Compound, Space group, Case, Theory, Remark, Result
wurtzite ZnO, P63mc, "N on O's site, charge 0, spin 1/2, about Cs symmetry, nucleus: N with 4 Zn at 1.96 to 2.01 Å, part of the defect and with the most spin", HSE06, its structure isn't quite that of the measured centre, PAW-sphere p spin population of the atom 0.457 electrons
[AuI3]²⁻(aq), -, "trigonal planar, singlet", ωB97M-V/SMD//B3LYP-D4 with no outer waters, -, Au IAO atomic charge 0.31 e; ⟨q_IAO⟩ of the I ligands -0.77 e
cleavage of the In–O bond by HF in water for the In(OH)2(H2O)-OIn(OH)2(H2O) cluster model of In2O3, -, "explicit solvation by 3 further H2O, 1 mol dm⁻³ etchant, mechanism in which the metal first coordinates the new ligand", r2SCAN-D4/SMD//B3LYP-D4, "this method missed its lab check; includes the metal's uptake of water; the metal may hold too few waters; forms with a further bridge, which can be much lower, were left out", "relative Gibbs energy of the pre-reactive complex (25 °C, separated reactants as zero) -74.3 kJ/mol; G_rel of the 1st TS (forming In–F bond, 25 °C, zero at separated reactants) -36.4 kJ/mol; ΔG(separated reactants → intermediate) at 25 °C, with the bond still intact and a new ligand other than water on the metal -94.5 kJ/mol; Gibbs energy of the In–O cleavage transition state (TS2) at 25 °C measured from the reactants at infinite separation -36.8 kJ/mol; product-complex free energy at 25 °C, referenced to the free reactants -51.1 kJ/mol"
HCl* on RuAl(100) (Al-terminated) with 20.5 O per nm² pre-adsorbed, -, 1.07 nm² of surface per periodic cell, r2SCAN+rVV10//rev-vdW-DF2, the same calculation in rev-vdW-DF2 missed its lab check on clean surfaces; the surface itself rearranges; the layer has a lower arrangement that the search missed; may include a further rebuilding of the surface, adsorption energy (negative values indicate binding) -0.47 eV; weakening of adsorption relative to the clean surface (positive if weaker) -0.17 eV
adsorbate-free Mo(110), -, "Al atom (bonded to O and 2 C, and to 2 Mo of the surface) of intact adsorbed AlMe2(OiPr), θ = 0.89 nm⁻²", PBEsol ΔSCF on r2SCAN+rVV10 geometries, "its lab check passed, but had no case like this; its calibration, in a metal, may not carry over; at best metastable, as a reacted form is lower", aluminum 2p3/2 electron binding energy below the Fermi level after calibration against a single experimental peak 72.71 eV
amorphous In-Zn-O with In:Zn = 1:5, -, "O atom (neighbours Zn at 2.01 Å (which has 4 O), Zn at 2.02 Å (4 O), In at 2.07 Å (4 O), Zn at 2.13 Å (5 O); 2.55 Å from the defect) at an O vacancy (charge 0; the missing O was bonded to 3 In and 2 Zn; nearest metals In at 1.5 Å, Zn at 2.2 Å, Zn at 2.3 Å, In at 2.6 Å and In at 2.6 Å)", LAK ΔSCF on r2SCAN geometries, not checked against measurements; a learned potential made the glass, O 1s binding energy relative to the average for oxygen in the defect-free film 0.30 eV
H-covered GaN(000-1), -, "neutral Al atom on Ga's site, H on three top atoms in four, 1.05 nm² cell", HSE06-D3(BJ)//r2SCAN+rVV10, r2SCAN+rVV10 missed its lab check, "6th-to-2nd-layer segregation energy, negative when segregation is favoured 0.00 eV; E_seg, 6th → 4th layer (negative if favorable) 0.00 eV"
dication [Co(H2PO4)(H2O)5]²⁺ in water, -, "octahedral, singlet, ligand bound by 1 phosphoryl O, protonated at phosphoryl O ×2; ligand, in any protonation state: phosphate", ωB97M-V/SMD//B3LYP-D4 with no outer waters, -, Wiberg bond order from Co to the ligand's phosphoryl O 0.43; smallest Wiberg bond order among the Co–OH2 bonds 0.32; max. WBI(Co–OH2) 0.38
the aqueous half-reaction [Fe(C4H4O6)(H2O)4]⁺ + e⁻ ⇌ [Fe(C4H4O6)(H2O)3] + H2O, -, "ligand, in any protonation state: L-tartrate", LC-ωPBE-D3(BJ)/SMD//B3LYP-D4 with no outer waters and a literature proton hydration energy, the same calculation in ωB97M-V/SMD missed its lab check; the method's mean absolute error on like measurements is 0.44 V, standard reduction potential vs. SHE 1.17 V
vapor-phase abstraction reaction of RhH(CO)4 with hydrogen atoms producing Rh(CO)4 and H2, -, -, ωB97X-D3(BJ), -, molar reaction entropy Δ_rS at T = 298 K and p = 1 bar 21.9 J/(mol K); zero-point energy difference (products minus reactants) 2.3 kJ/mol
CuAl, C2/m, "Al on Cu's site, the 2a Cu site, cell with β = 125°", r2SCAN + defect scattering theory, not checked against measurements, "direction-averaged residual resistivity per atomic percent in the dilute limit 3.00 μΩ cm per at.%; a-axis residual resistivity per atomic percent in the dilute limit 3.42 μΩ cm per at.%; residual resistivity increase per at.% of defects along [010], dilute limit 2.35 μΩ cm per at.%; dilute-limit defect resistivity per at.% for current along c 2.73 μΩ cm per at.%"
wurtzite AlN with La on 16.7% of the cation sites, -, "(0001) film at 0% biaxial strain, one quasi-random Al40La8N48 cell, lowest unconstrained path found for polarization reversal in 48 formula units", r2SCAN+rVV10, not checked against measurements, ferroelectric switching barrier 44.3 meV per formula unit
aluminum (Al), "Fm-3m, #225", "substitutional Hf on the Al site at the 1/2⟨110⟩ 60° dislocation, b = 1/2⟨110⟩, ξ ∥ ⟨110⟩, (111) glide plane, defect repeated periodically every 8.5 Å along the line", PBEsol, the same calculation in r2SCAN missed its lab check, dislocation binding energy E_b (E_b > 0 means attraction) 0.14 eV
C on Se's site in free-standing monolayer InSe, -, -, HSE06, "such sites, shapes and spins missed their lab check", "total spin moment, charge state 0 0.0 μB; nearest-neighbour C–In distance in charge state 0 2.11 Å; q_Bader(C), charge state 0 -1.37 e; total spin moment, charge state -1 1 μB; nearest-neighbour C–In distance in charge state -1 2.16 Å; q_Bader(C), charge state -1 -1.14 e"
Hg_Pd in a-Pd78Cu6Si16, -, site-averaged, RPBE on r2SCAN geometries, not checked against measurements; a learned potential made the glass, "ΔE_sub, reference: bulk Hg, bulk Pd 0.88 eV"
HfAl2O5 (amorphous), -, "reaction Hf-O + H2O → Hf-OH + H-O of one molecule with one Hf-O bond, minimum over the sampled bonds of this type", PBE0-D3(BJ) on r2SCAN+rVV10 geometries, the same calculation in r2SCAN+rVV10 missed its lab check on reaction energies; a learned potential made the glass; the search is unsure in glasses with a metal; the attacked bond doesn't fully break, "energy of reaction from the separated gas molecule and glass, negative when energetically favored -1.35 eV"
zinc-blende indium phosphide, -, "Cu_In, most favourable atomic arrangement for each defect charge", HSE06, -, "(-1/-2) charge transition level above the VBM at -1.5% hydrostatic volume change 0.671 eV; (-1/-2) charge transition level above the VBM at +1.5% hydrostatic volume change 0.662 eV; thermodynamic transition level -1/-2 above the valence band edge for -2% biaxial strain on (001), in the most stable defect orientation 0.660 eV; thermodynamic transition level -1/-2 above the valence band edge for +2% biaxial strain on (001), in the most stable defect orientation 0.640 eV; thermodynamic transition level (-1/-2) relative to the valence band maximum, uniaxial stress along [110] giving -1% strain, energetically preferred orientation 0.654 eV; thermodynamic transition level (-1/-2) relative to the valence band maximum, uniaxial stress along [110] giving +1% strain, energetically preferred orientation 0.661 eV"
Ni(CH3N(CH3)CHCH(CH3)O) adsorbed on Si-terminated NiSi2(111), -, -, rev-vdW-DF2, this method missed its lab check, "formation energy relative to Ni(s), CH4(g), H2O(g), NH3(g) and H2(g) 2.94 eV"
aqueous-phase Si–H scission of SiHF2-H by HF, -, "3 extra explicit H2O, [etchant] = 1 M, associative pathway", DLPNO-CCSD(T)/CBS//B3LYP-D4 plus ωB97M-V/SMD solvation, this method missed its lab check, "relative Gibbs energy of the pre-reactive complex (25 °C, separated reactants as zero) 29.6 kJ/mol; Gibbs free energy of the first transition state (Si-F bond formation and 2 H transfers) relative to the separated reactants at 25 °C 33.7 kJ/mol; ΔG(separated reactants → intermediate adduct) at 25 °C 16.3 kJ/mol; ΔG‡ of TS2 (Si–H scission with H transfer, 25 °C) measured from the separated reactants 60.9 kJ/mol; product-complex free energy at 25 °C, referenced to the free reactants -71.9 kJ/mol"
reaction Ru(Me-amd)2(CO)* → Ru(Me-amd)(CO)* + Me-amd* on Ru(10-15), -, "Me-amd: N,N'-dimethylacetamidinate", rev-vdW-DF2, "the barrier may be too low, as DFT didn't follow the whole path", "ruthenium-nitrogen distance in the activated complex (bond being broken) 2.61 Å; transition-state imaginary-mode wavenumber with immobile slab atoms, sign dropped 33 1/cm; total net Bader charge of the adsorbed species in the TS geometry -0.84 e; ZPE correction to the forward barrier 0.00 eV"
neutral Fe atom interacting with a neutral Br atom in vacuum, -, "lowest state found, E(AB) − E(A) − E(B)", scalar-relativistic MP2, not checked against measurements, pair interaction energy at an interatomic distance of 0.4 Å 2845.0 eV; pair interaction energy at an interatomic distance of 0.45 Å 2003.1 eV; pair interaction energy at an interatomic distance of 0.5 Å 1460.4 eV; pair interaction energy at an interatomic distance of 0.6 Å 825.9 eV; pair interaction energy at an interatomic distance of 0.7 Å 485.0 eV; pair interaction energy at an interatomic distance of 0.8 Å 289.3 eV
"Si(100)-(2×1), with one NH2 and one H on each dimer, and every NH2 on the same side of the row", -, "band of the Hf-N stretch of NH bonded to Hf and Si (mixed with the skeletal bend at Si bonded to N and three Si; one mode per cell) at the reacting site after the step N-H* + HfCl4 → N-HfCl3* + HCl, 1.2 nm² cell", rev-vdW-DF2, the product may have lower forms, harmonic frequency ω 576 1/cm
the reaction 2 Ni(CH2CHCH2)Cp(g) + 1/2 Si2Cl6(g) + 7/2 H2(g) → Ni2Si(s) + 2 CpH(g) + 2 CH3CHCH2(g) + 3 HCl(g), -, -, r2SCAN+rVV10//rev-vdW-DF2, "this method missed its lab check, putting depositions too far uphill", ΔE_rxn (electronic) -1.28 eV; reaction Gibbs energy at 200 °C with all gaseous species at partial pressures of 1 bar -2.10 eV; reaction Gibbs energy at 300 °C with all gaseous species at partial pressures of 1 bar -2.34 eV; reaction Gibbs energy at 400 °C with all gaseous species at partial pressures of 1 bar -2.56 eV
MoO2(N(CH3)2)I + SiH3I channel of the bimolecular gas-phase MoO2I2 + SiH3N(CH3)2 reaction, -, -, CCSD(T)//ωB97X-D3(BJ), not checked against measurements, enthalpy of reaction at 298 K -17.3 kJ/mol
rhodium silicide (RhSi), "Pnma, #62", "N_i migration, ∥ [010] (fastest axis), P_N2 = 1 bar, hypothetical dilute solid solution with no compound formed", RPBE + harmonic transition-state theory on rescaled r2SCAN geometries and vibrations, not checked against measurements, log₁₀ of the permeability Φ (atoms m⁻¹ s⁻¹) at 100 °C -25.5; log₁₀ of the permeability Φ (atoms m⁻¹ s⁻¹) at 400 °C -6.3; log₁₀ of the permeability Φ (atoms m⁻¹ s⁻¹) at 800 °C 2.7
reaction Ni(iPr-amd)2* → Ni(CH3CH(CH2)NC(CH3)NCH(CH3)CH3)(iPr-amd)* + H* on Al/Ni-terminated NiAl(110) precovered with 21.9 Ni per nm², -, "1.64 nm² cell, iPr-amd: N,N'-diisopropylacetamidinate", r2SCAN+rVV10//rev-vdW-DF2, "the same calculation in rev-vdW-DF2 missed its lab check on clean surfaces' barriers; the barrier may be far too high, as the path may not begin at the reactant's lowest pose; may include the slab's own magnetism; the clean surface was searched harder than the layer; it binds differently on the clean surface", "transition-state destabilisation relative to the clean surface, both energies referenced to the gas (positive = less stable) -1.69 eV"
α-cristobalite SiO2(101) with single silanols (one OH per surface Si) at 4.9 per nm², -, "reaction O-MoCl4* + AlEt3 → O-MoEtCl3* + AlEt2Cl (ligand swap with a co-reactant; following O-H* + MoCl5 → O-MoCl4* + HCl; the grafted Mo is bonded to one O of the surface), cell cross-section 1.63 nm² parallel to the surface", HSE06-D3(BJ)//r2SCAN+rVV10, not checked against measurements; no saddle was found; the barrier from the intact adsorbed state is unknown, "E_a,overall incl. desorption (largest energy increase from any state to a later one) 1.32 eV"
polar orthorhombic (Pca21) HfO2 with Ti on 6.25% of the cation sites, -, "clamped to the polar phase's (111) plane at 0% biaxial strain, in its own lowest orientation, one quasi-random Hf30Ti2O64 cell", r2SCAN+rVV10, -, "volume per cation 32.80 Å^3; in-plane film stress, averaged over the two in-plane directions (tensile > 0) -0.2 GPa"
gaseous GeCl2(NHMe2), -, name: dichloro(dimethylamine)germanium, ωB97M-V//ωB97X-D3(BJ), -, change in cation energy upon geometry optimization from the neutral structure -0.65 eV
aqueous cleavage of the Si-N bond of Si(NHSiH3)2(OH)-NHSiH3 (a cluster model of silicon nitride) by NH2OH (by its O), -, "3 extra explicit H2O, [etchant] = 1 M, associative pathway", ωB97M-V/C-PCM//B3LYP-D4, this method missed its lab check; ωB97M-V's Si-N barriers are far below those from measured etch rates, "overall free-energy barrier ΔG‡ (25 °C, largest climb from the reactants or any earlier minimum) 73.7 kJ/mol; log10 of the Eyring rate constant per bond (s⁻¹) at 25 °C and 1 M etchant -0.1"
"MnCp2 adsorbed on hydroxylated α-Al2O3(0001), with 15.3 bridging OH per nm²", -, "coverage 0.73 per nm², intact", r2SCAN+rVV10, -, closest nonbonded contact between adsorbate H and surface O 2.32 Å; largest change in Mn-C bond length on adsorption 0.095 Å
the gas-phase ion-pair formation e⁻ + GeMeF2 → GeF2⁻ + CH3⁺ + e⁻, -, -, r2SCAN-D4//ωB97X-D3(BJ), not checked against measurements, 0 K thermochemical limit for the reaction 10.31 eV